## first intermediate in the aqueous cleavage of the Hf-O bond of Hf(OSiH3)2(OH)-OSiH3 (a cluster model of a silicate of Hf) by HCl, 3 further explicit waters, etchant at 1 mol/L, its parts already together, a path on which the metal first binds the new group; at this point: with the bond whole and a new group other than water on the metal
ωB97M-V/SMD//B3LYP-D4 results
Wiberg index of the scissile Hf–O bond to the leaving group: 0.80
net atomic charge of the hafnium centre from intrinsic atomic orbitals: 1.60 e
charge of the departing O atom in the intrinsic atomic orbital basis: -0.93 e
Wiberg bond order of the new Hf–Cl bond: 0.61